[PBEsol] MgTaSc2 (space group Pmm2), at 8 GPa: lattice constant a = 2.918 Å, unit cell dimension b = 4.761 Å, cell length c = 5.468 Å, density = 6.453 g/cm³, mean nearest-neighbour (NN) spacing = 2.913 Å, mean bond length between the Ta site and its 12 nearest neighbours = 2.986 Å
[PET-OMat-S (machine-learned potential)] monoclinic PtRuNi₂Si₄ (space group Pm): incompressibility = 181 GPa
[revPBE] rhombohedral Cu₃NbSe₃S (space group R3m): calculated minimum direct energy gap = 1.871 eV
[SevenNet-l3i5+D3(BJ) (machine-learned potential)] rhombohedral ordered Cs₀.₂₅K₀.₇₅Cl (space group R3̄m), uniaxial strain ε = -2.4% along [112̄0]: average volume per atom = 33 Å3/atom
[PBE] tetragonal ordered In₀.₂₅Ga₀.₇₅As (space group P4̄m2) (remark: doubtful: it includes the strain energy of another functional's geometry): formation energy = -0.3 eV per atom
[PBEsol] rhombohedral ordered GaP₀.₂As₀.₈ (space group R3m), +1% (0001) biaxial strain: hole effective mass mh* harmonically averaged over directions = 0.092 m0, strain energy = 2.057 meV per atom, average in-plane stress (tensile positive) = 1.603 GPa
[PBEsol] rhombohedral InGaS₃ (space group R32): formation energy = -0.6 eV per atom
[PBEsol] trigonal ordered Ga₀.₂₅Al₀.₇₅N (space group P3m1): formation energy = -1.3 eV per atom
[r2SCAN+SOC] orthorhombic NbWCN (space group Pmm2) (remark: doubtful: it includes the strain energy of another functional's geometry): energy relative to the Cm ordering = -5.082 meV per atom
[PET-OMAD-S (machine-learned potential)] tetragonal GeZr₄O₁₀ (space group I4/mmm), under 12 GPa: average volume per atom = 10 Å3/atom
[LDA] monoclinic SnSi₅C₂Ge₄ (space group Cm): formation energy = 0.2 eV per atom
[r²SCAN] orthorhombic WReO₆ (space group Cmmm): density = 6.514 g/cm³, mean nearest-neighbour (NN) spacing = 1.887 Å, lattice constant a = 7.367 Å, unit cell dimension b = 12.77 Å, cell length c = 7.578 Å, mean bond length between the Re site and its 6 nearest neighbours = 1.885 Å
[MACE-MPA-0 (machine-learned potential)] rock-salt PbSe, initially in the B1 phase (remark: doubtful: it includes the strain energy of another functional's geometry): energy relative to the Cmcm phase = -58.26 meV per atom
[r²SCAN] orthorhombic Ti₃CN₂ (space group Cmcm): formation energy = -1.7 eV per atom
[PBEsol] orthorhombic RhCoAs (space group Pnma), ε = +3.6% along [010], all other strain components zero: calculated bandgap energy = 0.0 eV
[SevenNet-0 (machine-learned potential)] rhombohedral EuPbSeTe (space group R3m): lowest zone-center optical phonon frequency (negative if imaginary) = 40.81 cm-1
[HSE06@PBE] anhydrite (CaSO₄), +0.5% (100) biaxial strain: calculated minimum direct energy gap = 8.564 eV
[Stillinger-Weber (force field)] tetragonal ordered ZnS₀.₅Se₀.₅ (space group P4̄m2): incompressibility = 84 GPa
[PBEsol] monoclinic ordered Ga₀.₇₅Al₀.₂₅N (space group Pm), under 5 GPa: lattice constant a = 5.099 Å, unit cell dimension b = 3.138 Å, cell length c = 5.432 Å, density = 5.582 g/cm³, mean nearest-neighbour (NN) spacing = 1.903 Å, min. Al–1NN distance = 1.879 Å
[PET-OMAD-S (machine-learned potential)] Pd2GeSi (space group P21), +1.5% biaxial strain in the (100) plane: average volume per atom = 15 Å3/atom
[SevenNet-0 (machine-learned potential)] K2NiF4-type Sr₂ZrO₄ (remark: without LO-TO splitting): top zone-centre optical mode = 584 cm-1
[GW (G0W0 from PBE)] O3-NaCoO₂, under 20 GPa: calculated bandgap energy = 2.2 eV
[PET-OMAD-S (machine-learned potential)] orthorhombic HfZrTiN₃ (space group Imm2), uniaxial strain ε = -0.8% along [100]: average volume per atom = 11 Å3/atom
[PBE0@PBE] MgF2 (space group P6222): calculated minimum direct energy gap = 9.413 eV [experiment: MgF2 (P42/mnm): band gap 12.0 eV]
[MACE-MPA-0 (machine-learned potential)] tetragonal Cu₂MnGaSe₄ (space group I4̄), uniaxial strain ε = -0.5% along [001]: average volume per atom = 23 Å3/atom
[HSE06@PBE] triclinic ordered Hf₀.₂₅Zr₀.₇₅S₂ (space group P1), uniaxial strain ε = -1.6% along [100]: calculated bandgap energy = 1.6 eV
[SCAN] orthorhombic K₂TeOF₄ (space group Cmcm): electron effective mass = 1.59 m0
[r²SCAN] monoclinic ordered Ga₀.₅Al₀.₅Sb (space group C2/m): average volume per atom = 23 Å3/atom
[PBEsol] rhombohedral BaMn₄O₈ (space group R3̄m): net magnetic moment μ = 0.8 μB per atom
[LDA] orthorhombic P (space group Cmce), +1% (010) biaxial strain: average DOS within approximately ±0.2 eV of the Fermi level = 0.046 states/eV per atom, strain energy = 1.831 meV per atom, average in-plane stress (tensile positive) = 1.690 GPa
[MACE-MPA-0 (machine-learned potential)] cubic VH₂ (space group Fm3̄m), constrained to the TiH₂ lattice: lowest zone-center optical phonon frequency (negative if imaginary) = 921.9 cm-1
[PBEsol] BaFe2HfO6 (space group R3), -1.2% biaxial strain in the (0001) plane (remark: doubtful): hole effective mass mh* harmonically averaged over directions = 2.136 m0